monoclinic C4HfZr5 in C2/m, (100) surface plane, 20.8 Å film
functional: optB88-vdW
E_vac − E_F: 2.85 eV

Cs2Pb2STe2 in C2/m, neutral Pb-on-S antisite, 28-atom cell, from the pure elements
functional: r2SCAN+rVV10
remark: doubtful: it relaxed to a cell whose proportions differ from the given one's by over 8%
energy of formation: 3.29 eV

tetragonal GaIn12Sn3 in P4/mmm, neutral In vacancy (V_{In}) (site 1 of 5), 32-atom cell
functional: mBEEF
DOS within ~0.4 eV of E_F: 0.487 states/eV per atom

monoclinic Al2O3 (aluminum(III) oxide) in Cm, neutral O vacancy (V_{O}) (2-fold site), 30-atom cell
functional: r²SCAN
mean outward relaxation of the nearest neighbours around the defect: -0.243 angstrom
largest atomic shift in the host crystal: 0.250 angstrom

monoclinic Al4Ni7Pt in Pm
functional: r²SCAN
volume: 11.7 Å³ per atom

monoclinic SnY6Zn5 in C2/m, In substituting for Zn (In_{Zn}) (site 2 of 3), 1 in 10
functional: HSE06
DOS within ~0.4 eV of E_F: 0.535 states/eV per atom

MnNi3Se4 in P-43m, As substituting for Se, 1 in 16
functional: SevenNet-l3i5 (machine-learned potential)
substitutional energy: 0.26 eV

orthorhombic Ga4InSb5 in Imm2
functional: MACE-MPA-0+D3(BJ) (machine-learned potential)
compression modulus: 52 GPa

tetragonal PdPtScZn in I-4m2
functional: PET-OMAD-S (machine-learned potential)
compression modulus: 150 GPa

AlNTi2 MAX phase
functional: HSE12
DOS within ~0.4 eV of E_F: 0.298 states/eV per atom

orthorhombic CePtZn in Pnma, (001) surface plane, 4.0 Å film
functional: r2SCAN+SOC
magnetic moment per atom: 0.41 μB per atom

rhombohedral Ba3NiO4 in R-3c, Lu substituting for Ba (Lu_{Ba}), 1 in 12
functional: r2SCAN+rVV10
net spin magnetic moment per cell: 7 Bohr magnetons
largest atomic spin magnetic moment: 1.393 Bohr magnetons